Computed values

harmonic transition-state theory on rev-vdW-DF2 run on elementary step CH2C(C)C(CHC)CHCHCC* + * → CCHCCHCHCC* + CH2CC* on Ru(10-11) (remark: this method missed its lab check on barriers) finished: base-10 logarithm of the forward reaction rate constant in s⁻¹ at 200 °C = 4.9, base-10 logarithm of the forward reaction rate constant in s⁻¹ at 300 °C = 6.2, base-10 logarithm of the forward reaction rate constant in s⁻¹ at 400 °C = 7.1, log10 of the reverse rate coefficient in s⁻¹ per surface site at 300 °C, for unit coverages of the reacting species = 1.4